Simulation summary

HSE06-D3(BJ) predicts that the band of the rock of CH3 bonded to Si (mixed with the antisymmetric Si-C stretch of CH3 bonded to Si; the 3rd highest in wavenumber of 3 such; 2 modes per cell) at the reacting site before the step O-SiMe3* + SiCl4 → O-SiCl3* + SiMe3Cl (earlier: SiMe3(NMe2) binds at O-H and loses NMe2 as HNMe2) on hydroxylated (101) face of α-cristobalite SiO₂ with 4.9 OH nm⁻² present as single silanols (1.6 nm² cell) (remark: not checked against measurements; less sure, as it couples to atoms that were held) has an IR band intensity per simulation cell (electric field along the surface normal) of 0.4 km/mol.

GGA-PBEsol gives the band of the umbrella of GeH3 bonded to Si (2 modes per cell) at the reacting site after the step Ge2H6(g) → GeH3* + GeH3* (at two top atoms that face each other across a trough (bare Si and bare Si)) on otherwise H-terminated Si(110) (1.3 nm² cell) (remark: not checked against measurements; the product may have lower forms) an IR band intensity per simulation cell (electric field along the surface normal) of 120 km/mol.